DFT results

monoclinic NaMg4LaBi4 in P2/m was studied in DFT (r2SCAN) (remark: doubtful: it includes the strain energy of another functional's geometry), where its formation energy from the elements equals -0.59 eV atom⁻¹.
In the lab, ScAlO3 (Pnma) shows a transverse speed of sound of 4.86 km/s (polycrystal, bulk density 4.15 g/cm3). Within rigid-ion Morse (force field), rhombohedral scandium aluminate (ScAlO3) in R3 (R3 ordered phase, 50% dissimilar pairs) is found to have a transverse acoustic velocity v_T in polycrystalline form of 4.950 km/s and a θ_D^el of 763.7 K.
A 2D slab of germanium monoselenide (GeSe) (both in-plane lattice constants changed by +3%) was studied in DFT-PBEsol, where its CBM depth below vacuum equals 3.72 eV.
Within PET-OMAD-S (machine-learned potential), CuAuBrI in Pmm2 (at 4.5 GPa) is found to have an average volume per atom of 25.1 Å³ per atom.
monoclinic CuIn2Sn2 in C2/c (uniaxial [010] strain of -4.5%) was studied in DFT-PBE, where its calculated band gap equals 0.00 eV.
HfO2 in C2/m (+1.6% biaxial strain in the (100) plane) was studied in DFT (r2SCAN), where its longest O–neighbour distance in the first coordination sphere equals 2.239 Å and its lattice strain perpendicular to the (100) planes equals -1.615 %.
RuCuAl4 in P4/mmm (+1% biaxial strain in the (001) plane) was studied in DFT (r2SCAN), where its a-axis length equals 4.316 Å, its length of lattice vector c equals 5.379 Å, its volumetric mass density equals 4.516 g/cm^3, its nearest-neighbor distance averaged over all atoms equals 2.534 Å, its minimum first-shell distance around Al equals 2.530 Å and its longest Al–neighbour distance in the first coordination sphere equals 3.052 Å.
tetragonal PdAg3 in I4/mmm (uniaxial [001] strain of -1.5%) was studied in DFT-PBE, where its density of electronic states g(E) within roughly 0.2 eV on either side of the Fermi level equals 0.283 states/eV per atom, its ⟨v_F⟩ equals 10.20 10⁵ m/s, its strain energy per atom equals 0.610 meV atom⁻¹ and its axial stress under uniaxial loading (tensile positive) equals -0.584 GPa.
tetragonal Y2MnNiPb2 in P-4m2 was studied in DFT-PBEsol, where its DOS at E_F equals 0.790 states/eV per atom, its spin polarisation in the vicinity of the Fermi level equals -43.28 % and its maximum local spin moment equals 3.500 Bohr magnetons.
orthorhombic WSnS2Te2 in Imm2 was studied in SevenNet-l3i5 (machine-learned potential) (remark: doubtful: it relaxed to a cell whose proportions differ from the given one's by over 8%), where its formation energy from the elements equals -0.31 eV atom⁻¹.
monoclinic zirconium germanate (ZrGeO4) in P21/c was studied in DFT (r2SCAN) (remark: doubtful: the result may have an error that comes from the set-up or the analysis), where its electron effective mass m* equals 0.81 mₑ.
NiHgPb4 in I422 was studied in DFT-PBE, where its volumetric mass density equals 11.50 g/cm^3, its nearest-neighbor distance averaged over all atoms equals 3.026 Å, its a-axis length equals 7.524 Å, its length of lattice vector c equals 5.550 Å and its mean distance between the nickel site and the 10 closest atoms equals 3.076 Å.